{"compound": "bare Ru(0001) versus amorphous HfO2 with 6.7 OH per nm²", "system": "initial uptake of HfCl4 after the inhibitor butanal (100 Pa; a layer with a one-molecule gap in each cell wherever it stays), precursor at 10 Pa", "method": "transition-state theory on r²SCAN+rVV10 (no better than guessing on published processes)", "remark": "this method missed its lab check on sticking probabilities; first steps on ideal surfaces, not a film's selectivity; one patch of a glass that a learned potential made; this approach missed its lab check on selectivity; uptake on HfO2 is rough; uptake on Ru(0001) may be too high", "log10 of the ratio of the uptake rate on Ru(0001) to that on HfO₂ at 150 °C": 0.0, "log10 of the ratio of the uptake rate on Ru(0001) to that on HfO₂ at 250 °C": 0.0, "log10 of the ratio of the uptake rate on Ru(0001) to that on HfO₂ at 350 °C": 0.0}